Computed values

Ti2VTe4 (Cm)
functional: r²SCAN
average Bader volume of Ti: 11.9 Å^3
average Bader volume of V: 12.7 Å^3
average Bader volume of Te: 35.0 Å^3

N2H8S2O8 (P21/c)
functional: r²SCAN+rVV10
average Bader volume of N: 14.1 Å^3
average Bader volume of H: 2.5 Å^3
average Bader volume of S: 3.9 Å^3
average Bader volume of O: 15.5 Å^3

Ga4Fe4La3 (I-43m)
functional: r²SCAN
average Bader volume of La: 24.1 Å^3
average Bader volume of Fe: 15.1 Å^3
average Bader volume of Ga: 23.4 Å^3

Zn5Ni (Amm2)
functional: r²SCAN
average Bader volume of Ni: 12.8 Å^3
average Bader volume of Zn: 13.2 Å^3

Sn3Pt4RhLa2 (P-4m2)
functional: r²SCAN
average Bader volume of La: 21.5 Å^3
average Bader volume of Rh: 19.8 Å^3
average Bader volume of Pt: 23.4 Å^3
average Bader volume of Sn: 19.6 Å^3

alpha-hafnium diantimonide
functional: r²SCAN
average Bader volume of Hf: 15.6 Å^3
average Bader volume of Sb: 28.7 Å^3

EuCuSe2O6 (C2/c)
functional: r²SCAN+U
average Bader volume of Eu: 16.8 Å^3
average Bader volume of Cu: 12.0 Å^3
average Bader volume of Se: 14.9 Å^3
average Bader volume of O: 14.9 Å^3

InS (Pnnm)
functional: r²SCAN
average Bader volume of In: 22.0 Å^3
average Bader volume of S: 27.7 Å^3

In5PdRh4 (P4/mmm)
functional: r²SCAN
average Bader volume of Rh: 18.1 Å^3
average Bader volume of Pd: 18.3 Å^3
average Bader volume of In: 15.2 Å^3

CsPd2Cl8 (P2/m)
functional: r²SCAN+rVV10
average Bader volume of Cs: 37.5 Å^3
average Bader volume of Pd: 13.3 Å^3
average Bader volume of Cl: 28.1 Å^3

InSbO4 (P21/c)
functional: r²SCAN
average Bader volume of In: 11.6 Å^3
average Bader volume of Sb: 9.0 Å^3
average Bader volume of O: 13.2 Å^3

Rh2YCa (P4/mmm)
functional: r²SCAN
average Bader volume of Ca: 12.9 Å^3
average Bader volume of Y: 14.2 Å^3
average Bader volume of Rh: 26.1 Å^3

hexalithium uranate (R-3m)
functional: r²SCAN
average Bader volume of Li: 3.1 Å^3
average Bader volume of U: 14.5 Å^3
average Bader volume of O: 18.5 Å^3

Cs2Ba2US6 (C2/m)
functional: r²SCAN+rVV10
average Bader volume of Cs: 39.5 Å^3
average Bader volume of Ba: 28.0 Å^3
average Bader volume of U: 17.5 Å^3
average Bader volume of S: 35.6 Å^3

GaZn2Ag6 (C2/c)
functional: r²SCAN
average Bader volume of Ag: 17.7 Å^3
average Bader volume of Zn: 13.6 Å^3
average Bader volume of Ga: 15.3 Å^3

Pb3Mg5K2 (I4/mmm)
functional: r²SCAN
average Bader volume of K: 26.2 Å^3
average Bader volume of Mg: 9.7 Å^3
average Bader volume of Pb: 65.9 Å^3